{"compound": "Rb4HCl2Br", "space_group": "P2/m", "system": "+1% uniaxial strain along [100]", "method": "GW (G₀W₀@HSE06)", "calculated band gap [eV]": 6.30}
{"compound": "Ta3Ga4", "space_group": "Immm", "method": "HSE06", "calculated band gap [eV]": 0.00}
{"compound": "Pd3Mg", "space_group": "R-3m", "method": "PBEsol", "calculated band gap [eV]": 0.00}
{"compound": "SnS", "space_group": "I4/m", "method": "RS-DDH", "calculated band gap [eV]": 1.16, "experiment": "SnS (orthorhombic, Pnma): band gap 1.08 eV"}
{"compound": "Rb2LiMoF6", "space_group": "Fm-3m", "method": "HSE06", "calculated band gap [eV]": 4.44}
{"compound": "SbOF", "space_group": "Pna21", "method": "GLLB-SC", "calculated band gap [eV]": 5.72}
{"compound": "Mg2STe", "space_group": "R3m", "method": "r²SCAN", "calculated band gap [eV]": 2.14}
{"compound": "B1 LaSb", "method": "LDA", "calculated band gap [eV]": 0.00, "experiment": "band gap 0 eV (NaCl type, a metal, no gap)"}
{"compound": "HfCrN", "space_group": "P4/nmm", "method": "PBEsol+DMFT", "calculated band gap [eV]": 0.00}
{"compound": "SnO", "space_group": "Pmn21", "system": "+2% biaxial strain in the (001) plane, other dimensions held", "method": "DD-r2SCANH", "calculated band gap [eV]": 2.71, "experiment": "unstrained SnO (P4/nmm): band gap 0.7 eV (indirect, approximate)"}
{"compound": "MoNi2Ga", "space_group": "P4/mmm", "system": "on the lattice of MoNi2Al", "method": "r2SCAN+SOC", "calculated band gap [eV]": 0.00}
{"compound": "RbBrF2", "space_group": "R-3m", "method": "HSE06", "calculated band gap [eV]": 4.62}
{"compound": "Ca3PbO5", "space_group": "P-43m", "method": "LDA", "calculated band gap [eV]": 0.38}
{"compound": "rhombohedral In2O3", "system": "-0.75% biaxial strain in the (11-20) plane", "method": "HSE06", "calculated band gap [eV]": 2.77, "experiment": "unstrained In2O3 (corundum (α), R-3c): optical gap 3.7 eV"}
{"compound": "In3AlP2Sb2", "space_group": "Pmm2", "system": "on the lattice of In3AlP2As2", "method": "HSE06", "calculated band gap [eV]": 1.14}
{"compound": "PbSc2GeO6", "space_group": "R3", "system": "on the lattice of PbSc2SnO6", "method": "optB88-vdW", "calculated band gap [eV]": 2.30}
{"compound": "rock-salt AgCl", "space_group": "Fm-3m", "system": "-0.8% uniaxial strain along [111]", "method": "HSE06", "remark": "doubtful: the pseudopotential, basis or grid may have caused an error", "calculated band gap [eV]": 1.76, "experiment": "unstrained AgCl (NaCl structure, Fm-3m): band gap 3.25 eV (indirect, at low temperature)"}
{"compound": "Pt2CuAu", "space_group": "I4/mmm", "system": "on the lattice of Pt2CuZn", "method": "HSE12s", "calculated band gap [eV]": 0.00}
{"compound": "RbNaIn2Br4", "space_group": "P2/m", "method": "DD-PBE0", "calculated band gap [eV]": 3.80}
{"compound": "AlNbO4", "space_group": "Cmmm", "system": "+3% uniaxial strain along [100]", "method": "HSE06", "calculated band gap [eV]": 2.93}
{"compound": "ZrTaZn4", "space_group": "F-43m", "method": "HSE12s", "calculated band gap [eV]": 0.00}
{"compound": "Zn6S2Te3Se", "space_group": "P1", "method": "HISS", "calculated band gap [eV]": 2.63}
{"compound": "CdAl2GeN4", "space_group": "I-42m", "method": "WC", "calculated band gap [eV]": 2.10}
{"compound": "rock salt ZnO", "method": "HSE06", "calculated band gap [eV]": 2.52, "experiment": "ZnO (phase not stated): band gap 3.2 eV (probably optical gap)"}
{"compound": "Ba2LaTaO6", "space_group": "I4/m", "method": "DD-r2SCANH", "calculated band gap [eV]": 6.05}
{"compound": "TiIn3", "space_group": "I4/mmm", "method": "r2SCAN+SOC", "calculated band gap [eV]": 0.00}
{"compound": "SrH2CaO2BrCl", "space_group": "Cm", "method": "r²SCAN", "calculated band gap [eV]": 5.30}
{"compound": "In2Al5P3As4", "space_group": "R3m", "system": "-3% uniaxial strain along [0001]", "method": "r2SCAN+D4", "calculated band gap [eV]": 1.55}
{"compound": "ZnIn2TiO6", "space_group": "R3", "method": "HSE06", "calculated band gap [eV]": 4.00}
{"compound": "InAl6P6As", "space_group": "R3m", "system": "on the lattice of GaAl6P6As", "method": "PBEsol", "calculated band gap [eV]": 0.91}
{"compound": "antifluorite Li2O", "system": "+2.4% uniaxial strain along [110]", "method": "LDA", "calculated band gap [eV]": 4.84, "experiment": "unstrained Li2O (Fm-3m): band gap 8.0 eV (single crystal)"}
{"compound": "Rb4SSe", "space_group": "P4/mmm", "method": "HSE06", "calculated band gap [eV]": 2.77}